formula, symmetry, functional, volume [Å³/atom]
Ge2Sb2Te4Se, "P3m1, No. 156", r2SCAN+D4, 29